Simulation summary

* orthorhombic KLaZr₂O₆ (Pmm2): MACE-MPA-0+D3(BJ) (machine-learned potential) volume 14.5 Å³/atom